When a single Au adatom on bare InP(110) is calculated with r2SCAN+rVV10, the distance to the nearest P atom (at the easiest hop's saddle) is 2.56 Å, the height above the clean surface's outermost atom (at the easiest hop's saddle) is 0.62 Å, the Bader charge (at the easiest hop's saddle) is -0.24 e and the magnitude of its Hirshfeld spin moment (at the easiest hop's saddle) is 0.28 μB.